Nb2Si (space group I4/mcm), (101) surface, 9.8 Å film; HSE; theoretical band gap 0.00 eV
Ti5ZnGa2 (space group I4/mmm), (100) surface, 7.9 Å film; r²SCAN; theoretical band gap 0.00 eV
CdS (cadmium sulfide) (space group R3m, rhombohedral), (11-20)-oriented surface, 4.1 Å film; HSE; theoretical band gap 3.28 eV [measured: bulk CdS (phase not stated): band gap 2.4 eV (bulk macrocrystals)]
HfTiPd4Al2 (space group P-6m2), (11-20) surface, 6.3 Å film; HISS; theoretical band gap 0.00 eV
IrCoZn$_6$ (space group Pmm2, orthorhombic); BEEF-vdW; theoretical band gap 0.00 eV
MoRh$_3$Zn$_2$ (space group P4/mmm, tetragonal); HSE; theoretical band gap 0.00 eV
MgCd$_4$O$_5$ (space group I4/m, tetragonal); HSE12; theoretical band gap 1.77 eV
NbF$_4$ (niobium tetrafluoride) (space group I4/mmm, tetragonal), 2D sheet, 3 layers; HSE06+D3(BJ); theoretical band gap 0.00 eV